When *AlO → *Al + *O on the mixed Al/Ru-terminated RuAl(110) surface is calculated with rev-vdW-DF2 (remark: this method missed its lab check), the transition-state energy relative to the adsorbed reactant is 0.24 eV. When the reaction Mo(CO)6* → Mo(CO)5* + CO* on Si-terminated tetragonal MoSi2(112) precovered with 6.1 Cl per nm² (1.65 nm² cell) is calculated with r2SCAN+rVV10//rev-vdW-DF2 (remark: the same calculation in rev-vdW-DF2 missed its lab check on clean surfaces' barriers; the surface itself rearranges; the search may have missed a lower arrangement of the layer; may include a further rebuilding of the surface), the transition-state energy relative to the adsorbed reactant is 1.59 eV and the E$_{TS}$ relative to the gas-phase reactant is 1.00 eV. When the dissociation of HfBr$_2$* into HfBr* and Br* on the Si-terminated HfSi(210) surface (lattice parameters b < c < a) is calculated with r2SCAN+rVV10//rev-vdW-DF2 (remark: the same calculation in rev-vdW-DF2 missed its lab check), the transition-state energy relative to the adsorbed reactant is 1.24 eV. We ran optB88-vdW//rev-vdW-DF2 on the reaction Co(tmeda)Cl2* → CoCl2* + tmeda* on Si-terminated CoSi2(111) precovered with 8.1 Cl per nm² (1.49 nm² cell, tmeda: tetramethylethylenediamine) (remark: the same calculation in rev-vdW-DF2 missed its lab check on clean surfaces' barriers; the surface itself rearranges; only an estimate, as no saddle converged) and found that its transition-state energy relative to the adsorbed reactant is 2.28 eV and its E$_{TS}$ relative to the gas-phase reactant is 1.14 eV.